O2-lithium cobaltate, under biaxial strain of -2.25% in the (0001) plane
functional: HSE06 hybrid DFT
computed energy gap: 4.23 eV